Computed values

[HSE06 on r2SCAN geometries] amorphous indium-zinc oxide (5:1 In:Zn), O atom (bonded to 2 In and 1 Zn; 2.96 Å from the defect) at interstitial H (charge -1; as H on metal; nearest metals In at 1.8 Å, Zn at 1.9 Å, In at 2.8 Å, Zn at 2.9 Å and In at 2.9 Å) (remark: such values missed their lab check; a learned potential made the glass; usually not the lowest form at this charge): quadrupole coupling C_Q of ¹⁷O = 5.07 MHz
[r2SCAN+rVV10] monoclinic HfO2, space group P21/c, with Al on 9.38% and V on 9.38% of cation sites, zero stress, one Hf26Al3V3O64 special quasirandom structure (SQS) (remark: not checked against measurements): energy relative to the polar Pca21 phase = -51.8 meV per formula unit
[r2SCAN with HSE06 band edges] cubic ordered AlSb0.125As0.875 in No. 216, fluorine on the arsenic site, ordered alloy, 24g Wyckoff site, 4-fold Al coordination, average bond length 2.47 Å: zero phonon line (electron capture at charge +2) = 0.86 eV, relaxation energy (electron capture at charge +2) = 0.34 eV, mean phonon energy (electron capture at charge +2) = 16 meV, lower bound on the Huang Rhys factor (electron capture at charge +2) = 20.4, classical barrier to nonradiative capture (electron capture at charge +2) = 0.21 eV, emission width at 300 K (electron capture at charge +2) = 0.32 eV
[ωB97M-V/SMD//B3LYP-D4] H2O2-mediated In–O bond scission in the In2O3 model cluster In(OH)2(H2O)-OIn(OH)2(H2O) in water without cleavage of the etchant's O–O bond, 3 additional explicit water molecules, 1 M etchant, pathway in which the metal first binds the incoming group (remark: this method missed its lab check; the metal has fewer neighbors than in many solids, so may react far more easily than its film; the metal may hold too few waters; ωB97M-V's barriers on metals are below measured ones; forms with a further bridge, which can be much lower, were left out): Gibbs energy barrier at 25 °C (largest rise from the reactants or any minimum reached first) = 38.4 kJ/mol, log10 of the Eyring rate per bond in s⁻¹ (25 °C, 1 mol/L of etchant) = 6.1
[PBEsol ΔSCF on r2SCAN geometries] gallium(III) phosphide (GaP), hydrogen interstitial adjacent to the gallium vacancy, charge -2, atom: Ga with 4 P at 2.31 to 2.39 Å, 3.8 Å from the defect (remark: such values missed their lab check, which had only other elements; one k-point can split like atoms by about 0.3 eV): core-level Ga 2p binding-energy shift (relative to the perfect crystal) = -0.72 eV
[r2SCAN+rVV10] isolated slab with 8 metal-atom layers built from bulk antipolar Pbca HfO2 in the (201) orientation, indices for (a, b, c) = (10.0, 5.2, 5.0) Å, 3 H2O(ads) per 74 Å² on each side (remark: not checked against measurements; sensitive to the arrangement of H): mean bond length in cation layer 7 (counted from the face with the higher vacuum level) = 2.133 Å, mean bond length in cation layer 8 (counted from the face with the higher vacuum level) = 2.074 Å
[optB86b-vdW on r2SCAN geometries] tetragonal TiAlN2 in No. 141, Sb_i diffusion, alloy with ordered site occupancies (remark: not checked against measurements): migration barrier (along [100]) = 2.50 eV, migration barrier (within the (001) plane) = 2.64 eV, migration barrier (in all three dimensions) = 2.91 eV, solution energy at the highest saddle (against bulk Sb) = 16.37 eV, energy of the true interstitial above the lowest form, where it takes a host atom's site = 1.42 eV, migration barrier as a true interstitial, never resting on a host atom's site = 1.08 eV
[DFT-r2SCAN] cubic osmium monosilicide (OsSi) in No. 221, isolated [100] wire in vacuum, 0.81 nm in diameter,, modeled as a periodic Os6Si6 cell of 12 atoms (remark: magnetic here, unlike the bulk, perhaps spuriously; functionals differ widely on its moments; its moments gain little, and may vanish with more k-points): largest atomic magnetic moment = 0.18 μB, lowest atomic magnetic moment (negative if opposed to the largest) = -0.01 μB, net sum of the atomic magnetic moments (per 12-atom cell) = 0.59 μB